Calculations on the reaction intermediate for cleavage of the Zr–O bond in ZrF3-OZr(OH)3 (ZrO2 cluster model) by HF in aqueous solution (3 further explicit waters, etchant at 1 mol/L, a path on which the metal first binds the new group; at this point: with the bond whole and a new group other than water on the metal) with ωB97M-V/SMD//B3LYP-D4 yield a Wiberg bond order between the central Zr and the leaving O of 0.48, a q_IAO(central Zr) of 1.89 e and a partial charge on the leaving oxygen from intrinsic atomic orbital analysis of -0.83 e.
Calculations on the third transition state in the aqueous cleavage of the Zr-O bond of ZrF3-OZr(OH)3 (a cluster model of ZrO2) by HF with H3O⁺ (3 further explicit waters, etchant at 1 mol/L, its parts already together, a path on which the metal first binds the new group; at this point: Zr-O breaks) with ωB97M-V/SMD//B3LYP-D4 yield a Wiberg bond order between the central Zr and the leaving O of 0.06, a q_IAO(central Zr) of 1.95 e and a partial charge on the leaving oxygen from intrinsic atomic orbital analysis of -0.69 e.
Calculations on the first intermediate in the aqueous cleavage of the Zr-O bond of Zr(OH)3-OZr(OH)3 (a cluster model of ZrO2) by H2PO4⁻ (3 further explicit waters, etchant at 1 mol/L, a path on which the metal first binds the new group; at this point: with the bond whole and a new group other than water on the metal) with ωB97M-V/SMD//B3LYP-D4 yield a Wiberg bond order between the central Zr and the leaving O of 0.86, a q_IAO(central Zr) of 1.68 e and a partial charge on the leaving oxygen from intrinsic atomic orbital analysis of -0.84 e.
With ωB97M-V/SMD//B3LYP-D4, we obtain for the second transition state for Zr–O bond breaking in ZrO2 wet etching by aqueous F⁻ (cluster model Zr(OH)2F-OZr(OH)3) (3 further explicit waters, etchant at 1 mol/L, a path on which the metal first binds the new group; at this point: Zr-O breaks) a Wiberg bond order between the central Zr and the leaving O of 0.05, a q_IAO(central Zr) of 1.84 e and a partial charge on the leaving oxygen from intrinsic atomic orbital analysis of -0.90 e.